Within PBEsol, a neutral indium-on-tin antisite (InSn) (site 1 of 3) in La2Pd3InSn4 (P-4m2, #115) (30-atom cell, μ_i = μ_i(pure element)) is found to have a defect formation enthalpy ΔH_f of 0.2 eV.

LuCu2O4 (I41/a, #88) was studied in HSE06, where its max. atomic spin moment m_s equals 0.457 μ_B.

Within r²SCAN, Po substituting for S in a sheet of Re2SSeTe2 (1 in 6) is found to have a substitution energy E_sub of 1.5 eV.

MgAuF5 (P-1, #2) was studied in TM, where its calculated gap between the highest occupied and lowest unoccupied levels equals 2.444 eV.

Within HSE06, Ga substituting for Si (next to 4 Mn and 1 Si) in MnFeSi4 (P4/mmm) (1 in 36) is found to have a density of states within about 0.4 eV of the Fermi energy of 0.075 states/eV per atom, a spin polarization ratio near the Fermi energy of 3.36 %, a total magnetic moment per cell of 6.904 μ_B and a max. atomic spin moment m_s of 1.318 μ_B.

the CoGaGe(1 1 0) surface (F-43m, #216) (11.8 Å thick film) was studied in LDA, where its E_vac − E_F equals 4.7 eV.

Within r²SCAN, a strontium-on-rubidium substitution (SrRb) in Rb2RhF6 (P-3m1, #164) (1 out of 6) is found to have a total magnetic moment per cell of 2 μ_B and a max. atomic spin moment m_s of 0.433 μ_B.

Within PBEsol, the delafossite YCuO2(10-10) surface (R-3m, #166) (6.1 Å thick film) is found to have an E_vac − E_F of 4.6 eV.

Within HSE06, the (101) surface of B11 TiAg (P4/nmm) (10.8 Å film) is found to have a calculated E_gap of 0.0 eV.

Within r²SCAN, a (10-10)-oriented film of FeGa2Al6 (slab thickness of about 12 Å, surface indexed in the ordered cell) (remark: doubtful) is found to have an E_vac − E_F of 4.3 eV.

Ba2IrO6 (Fm-3m, #225) was studied in BEEF-vdW, where its density of states within about 0.4 eV of the Fermi energy equals 0.631 states/eV per atom.

SnS2 (Fm-3m, #225) was studied in MS1, where its volume equals 22 Å^3/atom.

Within r²SCAN, the (110) surface of CaMgAuIn (C2/m) (8.2 Å film) is found to have a density of states within about 0.2 eV of the Fermi energy of 0.647 states/eV per atom.

Within r²SCAN+D3(BJ)-ATM, the (010) surface of Rh5Cu (C2/m) (5.6 Å film) is found to have an E_vac − E_F of 5.0 eV.

Mg substituting for Sc in LaLuSc2O6 (Imm2) (1 in 6) was studied in r²SCAN, where its total magnetic moment per cell equals 0.966 μ_B and its max. atomic spin moment m_s equals 0.197 μ_B.

The neutral sulfur vacancy (VS) in MgZn3STe3 (Amm2, #38) (32-atom host supercell) was studied in r²SCAN, where its mean outward displacement of first-shell atoms from the defect site equals 0.162 angstrom and its maximum host-atom displacement equals 1.168 angstrom.